Q: What does r2SCAN give for Mg2Cd4TeSSe4 (C2/m)?
A: The mean interatomic distance between sulfur and its 6 nearest neighbouring atoms is 2.751 angstrom and the mean interatomic distance between tellurium and its 6 nearest neighbouring atoms is 2.959 angstrom.

Q: What does HSE06 give for Sr4SeTe2S (Cmmm)?
A: The mean interatomic distance between sulfur and its 6 nearest neighbouring atoms is 3.187 angstrom.